First-principles data

Calculations on PtCaP (Pmc21) (axes a < c < b) with r²SCAN yield a lattice parameter along the a axis of 4.354 Å, a unit-cell parameter b of 8.323 Å and a c-axis lattice parameter of 6.532 Å.
With r2SCAN-D4//ωB97X-D3(BJ), we obtain for the gas-phase dissociative ionization e⁻ + Cu(OH) → Cu + OH⁺ + 2 e⁻ (remark: not checked against measurements) a thermodynamic threshold (T = 0 K) of 16.15 eV.
With HSE06 on r2SCAN geometries, we obtain for a Zn atom (bonded to 3 O; to 4 O without the defect; 2.06 Å from the defect) at an O vacancy holding two H (charge +2; as one H on metal and a hydroxyl; the missing O was bonded to 1 Ga and 3 Zn; nearest metals Zn at 1.8 Å, Zn at 1.9 Å, Zn at 2.1 Å, Ga at 2.4 Å and In at 3.4 Å) in amorphous In-Ga-Zn oxide (In:Ga:Zn = 1:2:1) (remark: such values missed their lab check; a learned potential made the glass; the sign means little, as η is near 1) a zinc-67 quadrupolar coupling C_Q of -41.5 MHz.
With B3LYP-D4/C-PCM, we obtain for the first activated complex formed as HF splits the silicon–germanium bond of Si(GeH3)2(OH)-GeH3 (a cluster mimicking SiGe) in aqueous solution (3 further explicit waters, etchant at 1 mol/L, associative path; at this point: Si-F forms and 2 H transfers) an interatomic distance r(Si-Ge) for the bond to the departing group of 2.491 Å, an imaginary frequency (absolute value) of 305 cm-1, a Si-F distance (forming bond) of 1.922 Å and a bond angle between the attacking and departing groups of 174 °.
Calculations on the reaction Ni(iPr-amd)* → Ni(CH3CH(CH3)NC(CH2)NCH(CH3)CH3)* + H* on Ni/Si-terminated NiSi(111) (iPr-amd: N,N'-diisopropylacetamidinate) with harmonic transition-state theory on r2SCAN+rVV10//rev-vdW-DF2 (remark: the same calculation in rev-vdW-DF2 missed its lab check on barriers) yield a base-10 logarithm of the forward reaction rate constant in s⁻¹ at 200 °C of -2.8, a base-10 logarithm of the forward reaction rate constant in s⁻¹ at 300 °C of -0.2, a base-10 logarithm of the forward reaction rate constant in s⁻¹ at 400 °C of 1.7 and a log10 of the reverse rate coefficient in s⁻¹ per surface site at 300 °C, for unit coverages of the reacting species of -0.9.
Calculations on the reaction C2H4* → 2 CH2* on Si/Ti-terminated C54-TiSi2(131) (axes a < b < c) with optB88-vdW//rev-vdW-DF2 (remark: the same calculation in rev-vdW-DF2 missed its lab check) yield an activation energy (E_a) relative to the adsorbed reactant state of 1.38 eV and an E_a,app (from the gas-phase reactant) of 0.07 eV.
With PBEsol ΔSCF on r2SCAN+rVV10 geometries, we obtain for a surface N atom (bonded to 3 Al, and to Si of the adsorbate; 0.2 Å above the adsorbate-free surface's top heavy atom) beside reacted SiMe3Cl (split into C3H9Si (on Al and N) and Cl (on Al)) on bare AlN(10-10) surface (coverage 1.08 per nm²) (remark: its lab check passed, but had no case like this; other products may be lower) a N 1s core ionization energy (relative to the vacuum level of the surface with no adsorbate, calibrated using one experimental peak) of 402.22 eV and an E_B(N 1s) − E_B(substrate N 1s) of 0.87 eV.
With GGA-PBEsol, we obtain for C (Fd-3m) (in biaxial tension in (111), equal strains in the plane, free along its normal) a true stress averaged over the two in-plane directions at ε_biax = 12% of 87.4 GPa, a true stress averaged over the two in-plane directions at ε_biax = 14% of 92.7 GPa, a true stress averaged over the two in-plane directions at ε_biax = 16% of 96.2 GPa, a true stress averaged over the two in-plane directions at ε_biax = 18% of 98.2 GPa, a true stress averaged over the two in-plane directions at ε_biax = 20% of 99.0 GPa and a true stress averaged over the two in-plane directions at ε_biax = 22% of 98.7 GPa.
Calculations on the gas-phase reaction Ag(thd) → Ag + thd (thd: 2,2,6,6-tetramethyl-3,5-heptanedionato) with a collision-limit estimate on ωB97M-V//PBE0-D3(BJ) (remark: not checked against measurements) yield an upper bound on log10(k∞/s⁻¹) at 200 °C of -9.7, an upper bound on log10(k∞/s⁻¹) at 300 °C of -4.9 and an upper bound on log10(k∞/s⁻¹) at 400 °C of -1.5.
With r²SCAN, we obtain for Hf on Si's site next to interstitial O in alpha-quartz SiO2 (P3221) (charge -1, C1 symmetry) a d(O–Si) at the defect of 1.794 Å and a total spin magnetic moment of 1 μ_B.
With r²SCAN, we obtain for the 11 O atoms (those within 4 Å of the defect) at interstitial H (charge -1; as H on metal; nearest metals In at 1.9 Å, In at 2.0 Å, In at 2.8 Å, In at 2.8 Å and In at 3.1 Å) in amorphous form of In2O3 (remark: not checked against measurements; a learned potential made the glass; usually not the lowest form at this charge; includes a lasting rearrangement of the glass; without the cell's charged background, about 0.2 eV higher per unit of positive charge) an average initial-state O 1s core-level binding energy shift relative to the same atoms in the defect-free structure of -0.20 eV.
With HSE06 ΔSCF on r2SCAN geometries, we obtain for an O atom (neighbours Ga at 1.80 Å (which has 5 O), Ga at 1.89 Å (6 O), In at 2.14 Å (6 O)) in amorphous In-Ga oxide (In:Ga = 1:2) (defect-free, quenched sample 2) (remark: not checked against measurements; a learned potential made the glass) an O 1s core-level binding energy shift relative to the O average in the defect-free film of -0.51 eV.
With transition-state theory on ωB97M(2)//ωB97M-V, we obtain for the gas-phase reaction Cu(hfac)(vtms) + H2 → CuH(vtms) + Hhfac (hfac: hexafluoroacetylacetonato, vtms: vinyltrimethylsilane) (remark: not checked against measurements; the saddle lies below the separated products; oxidative addition wasn't searched) a log10 of the pseudo-first-order rate constant in s⁻¹ at 100 Pa of co-reactant and 200 °C of -9.8, a log10 of the pseudo-first-order rate constant in s⁻¹ at 100 Pa of co-reactant and 300 °C of -7.4 and a log10 of the pseudo-first-order rate constant in s⁻¹ at 100 Pa of co-reactant and 400 °C of -5.7.
With r2SCAN+rVV10, we obtain for the reaction O(surface) + 2 HCl(g) → 2 Cl(surface) + H2O(g) on Cl-substituted, initially bare wurtzite ZnO(10-10) (0.7 O nm⁻² removed, 2 Cl added per O removed) (1.34 nm² cell) (remark: not checked against measurements) a mean ΔE_rxn from zero up to this coverage of -2.52 eV.
With HSE06 on r2SCAN geometries, we obtain for a Zn atom (bonded to 4 O at 1.91 to 2.09 Å) in reduced-density amorphous InGaZnO4 (ρ = 5.24 g cm⁻³) (defect-free, quenched sample 1) (remark: such values missed their lab check; a learned potential made the glass) a zinc-67 quadrupolar coupling C_Q of -17.1 MHz.
Calculations on Zn on Sn's site in rutile SnO2 (P42/mnm) (in its lowest form at each charge) with r²SCAN (remark: not checked against measurements) yield a lowest of the three principal elastic dipole components, charge -2, Fermi level pinned to the VBM (positive = lattice dilation) of 1.3 eV, a median eigenvalue of P_ij for q = -2 and E_F = E_v (positive = lattice expansion) of 1.6 eV and a largest elastic dipole eigenvalue at charge -2, Fermi energy at the valence-band maximum (positive if the lattice expands) of 5.3 eV.